Computed values

## β-Ga<sub>2</sub>O<sub>3</sub> (C2/m), Ag-on-Ga substitution (Ag<sub>Ga</sub>), charge 0, spin 1, on the Ga site with 6 O at a mean 2.00 Å, about Cs symmetry, nucleus: Ga with 6 O at 1.93 to 2.06 Å, 3.08 Å from the atom with the most spin, mean of 2 alike
DD-PBE0 on HSE06 geometries results
quadrupole coupling eQVzz/h of ⁶⁹Ga: -5.66 MHz
net spin on the atom (in its Voronoi cell): -0.002 electrons

## GaN, vacancy–In defect pair (Vac<sub>N</sub>–In<sub>Ga</sub>), charge 0, spin 1/2, about Cs symmetry, nucleus: Ga with 4 N at 1.93 to 1.95 Å, 3.14 Å from the atom with the most spin
DD-PBE0 on HSE06 geometries results
quadrupole coupling eQVzz/h of ⁶⁹Ga: 3.04 MHz
net spin on the atom (in its Voronoi cell): 0.012 electrons

## MgO (Fm-3m), Ga on Mg's site next to Ga on Mg's site, charge +1, spin 1/2, about C2v symmetry, nucleus: Ga with 6 O at 2.03 to 2.04 Å, part of the defect, 3.07 Å from the atom with the most spin
PBEsol on HSE06 geometries results
remark: this charge is never the stable one
quadrupole coupling eQVzz/h of ⁶⁹Ga: 2.72 MHz
net spin on the atom (in its Voronoi cell): 0.011 electrons

## baddeleyite (ZrO<sub>2</sub>), Ga–Ga defect pair (Ga<sub>Zr</sub>–Ga<sub>Zr</sub>), charge -1, spin 1/2, about C1 symmetry, nucleus: Ga with 6 O at 1.93 to 2.07 Å, part of the defect, 1.98 Å from the atom with the most spin
r2SCAN on HSE06 geometries results
remark: this charge is never the stable one
quadrupole coupling eQVzz/h of ⁶⁹Ga: 15.0 MHz
net spin on the atom (in its Voronoi cell): -0.008 electrons

## InGaZnO4 (P2/m), N on O's site next to N on O's site, Ga and Zn ordered in rows, charge +2, spin 1, on the O site with 2 Ga and 2 Zn at a mean 1.99 Å and the O site with 3 In and 1 Zn at a mean 2.12 Å, about C1 symmetry, nucleus: Ga with 4 O at 1.87 to 2.13 Å and 1 N at 2.00 Å, 2.81 Å from the atom with the most spin
HSE06 results
remark: the ground state is unsure
quadrupole coupling eQVzz/h of ⁶⁹Ga: -16.4 MHz
field-gradient asymmetry η: 0.89
net spin on the atom (in its Voronoi cell): 0.058 electrons
net s spin on the atom (in its PAW sphere): 0.022 electrons
net p spin on the atom (in its PAW sphere): 0.033 electrons
net d spin on the atom (in its PAW sphere): 0.011 electrons